Calculations on a Zn substitutional on Ge in rutile GeO2 (net spin 2 μB at charge 0 and 1 μB at charge -1, in a metastable form at charge 0) with HSE06 yield a ΔQ (0/-1) of 2.09 amu^½ Å and a largest atom displacement on changing charge state, 0/-1 of 0.15 Å. With r2SCAN on r2SCAN+rVV10 geometries, we obtain for the reaction Nb-O + HF → Nb-F + H-O of one molecule with one Nb-O bond in a-Nb2O5 (at one 1.9 Å bond picked as typical, with the attacked Nb bonded to 6 O, and the leaving O to 3 Nb at angles of 106° and 131° to the bond) (remark: barely checked against measurements; a learned potential made the glass; other bonds change too; probably about 0.2 eV too low, to judge by coupled cluster on molecules; the search is unsure in glasses with a metal; includes the molecule's move from another atom, where it may react more easily; the attacked bond doesn't fully break) a ΔE‡ relative to the molecule's lowest minimum beside the bond of 0.61 eV. Calculations on an Ag substitutional on Zr in baddeleyite (ZrO2) (charge 0, spin 1/2, about C1 symmetry, nucleus: Zr with 7 O at 2.05 to 2.29 Å, 2.12 Å from the atom with the most spin) with r2SCAN on HSE06 geometries (remark: a lower, rearranged state exists) yield a ⁹¹Zr quadrupole coupling constant C_Q of -17.3 MHz and a local spin population from Voronoi analysis of -0.009 electrons. Calculations on a Mg substitutional on Hf neighboring a Ti substitutional on Hf in monoclinic HfO2 (space group No. 14) (net spin 0 μB at charge 0 and 1 μB at charge -1, in a metastable form at charge -1) with DD-r2SCAN (remark: one charge is never the lowest (negative U); the host also self-traps holes; such values missed their lab check) yield an emission FWHM at 0 K for hole capture in charge state -1 of 0.59 eV. With optB86b-vdW on r2SCAN geometries, we obtain for Mn impurity in Ta (space group No. 136) (remark: the same calculation in r2SCAN missed its lab check) an equilibrium E_a for interstitial diffusion, from the ground-state site of 2.93 eV. Calculations on an O atom (neighbours Ga at 1.87 Å (which has 4 O), Ga at 1.88 Å (2 O), Zn at 1.93 Å (4 O); 2.73 Å from the defect) at an O vacancy holding one H (charge -1; as H on metal; the missing O was bonded to 2 Ga and 2 Zn; nearest metals Ga at 1.1 Å, Ga at 1.7 Å, Zn at 2.3 Å, Zn at 2.4 Å and Zn at 3.5 Å) in Ga-Zn-O in the amorphous phase (Ga:Zn at. ratio 1:1) with r2SCAN ΔSCF (remark: not checked against measurements; a learned potential made the glass; metals trap two of the electrons; without the cell's charged background, about 0.2 eV higher per unit of positive charge) yield a ΔBE(O 1s) relative to the O mean in the defect-free film of -0.13 eV. With RPBE//rev-vdW-DF2, we obtain for the reaction WOCl4* + H* → WOCl3* + HCl* on Si-terminated tetragonal WSi2(112) precovered with 7.2 H per nm² (1.24 nm² cell) (remark: the layer rearranges into a higher form than its reference, and a lower one may exist; the barrier may be too high, as the path starts above the reactants' lowest state; the barrier may be too low, as DFT didn't follow the whole path; DFT didn't follow the whole path; further bonds break past the saddle) a barrier height from the separately adsorbed reactants of 2.08 eV. Calculations on the reaction Al(CH3)3* → Al(CH3)2* + CH3* on Mo(321) precovered with 3.0 (CH3)3CN per nm² (1.67 nm² cell) with optB88-vdW//rev-vdW-DF2 (remark: the same calculation in rev-vdW-DF2 missed its lab check on clean surfaces' barriers; the layer has a lower arrangement that the search missed; the layer rearranges into a higher form than its reference, and a lower one may exist; the search may have missed a lower arrangement of the layer) yield a saddle-point energy with respect to the gaseous reactant of -0.92 eV.